Calculated properties

orthorhombic SiS<sub>2</sub>, (010) plane strained biaxially by -1.5% by RS-DDH (remark: doubtful: the result may owe much to the strain of another method's geometry) -> strong optical absorption onset E<sub>onset</sub> at 10 μm⁻¹ 6.048 eV, optical reflectivity at a wavelength of 589 nm 11.66 %, refractive index at 589 nm 2.037, refractive index at 193 nm 2.647, imaginary part of the refractive index at 193 nm 0.284
Sr4PbSnS6 (C2/m) by hybrid DFT (HSE06) -> strong optical absorption onset E<sub>onset</sub> at 10 μm⁻¹ 2.502 eV, optical reflectivity at a wavelength of 589 nm 24.20 %, refractive index at 589 nm 2.937, imaginary part of the refractive index at 589 nm 0.000, refractive index at 193 nm 1.214, imaginary part of the refractive index at 193 nm 1.660